Simulation summary

formula; symmetry; theory; result
KNaB2O4; R3; r2SCAN; "optical dielectric constant 2.34; lowest optical phonon frequency 68 cm^-1; max. Gamma-point phonon frequency (incl. LO/TO splitting) 1560 cm^-1; dielectric factor 1/ε∞ − 1/ε0 in the Fröhlich coupling 0.282"
tetragonal CdLa₂S₄; No. 122; r2SCAN; optical dielectric constant 7.40
triclinic TiNa₂O₃; No. 2; HSE06; "optical dielectric constant 3.62; frequency of the lowest-lying optic mode at the zone centre 81 cm^-1; max. Gamma-point phonon frequency (incl. LO/TO splitting) 718 cm^-1; static birefringence 3.02; wavenumber of the lowest infrared-active vibration 119 cm^-1"
tetragonal ZnNiC₄N₄; No. 119; r2SCAN; "optical dielectric constant 2.81; frequency of the lowest-lying optic mode at the zone centre 68 cm^-1; max. Gamma-point phonon frequency (incl. LO/TO splitting) 2262 cm^-1"
hexagonal W₃BaRb₄O₁₂; No. 173; r2SCAN; "optical dielectric constant 2.48; frequency of the lowest-lying optic mode at the zone centre -27 cm^-1; max. Gamma-point phonon frequency (incl. LO/TO splitting) 945 cm^-1"
orthorhombic ordered Ga₀.₅Al₁.₅O₃; No. 33; r2SCAN; "optical dielectric constant 3.23; lowest optical phonon frequency 105 cm^-1; max. Gamma-point phonon frequency (incl. LO/TO splitting) 915 cm^-1; dielectric factor 1/ε∞ − 1/ε0 in the Fröhlich coupling 0.220"
KBaP; P-62m; r2SCAN; "optical dielectric constant 6.95; frequency of the lowest-lying optic mode at the zone centre 49 cm^-1; max. Gamma-point phonon frequency (incl. LO/TO splitting) 251 cm^-1; average polar-mode frequency ⟨ω⟩ 64 cm^-1"
TaReO6; R3; PBEsol; "optical dielectric constant 6.94; frequency of the lowest-lying optic mode at the zone centre -14 cm^-1; max. Gamma-point phonon frequency (incl. LO/TO splitting) 1043 cm^-1"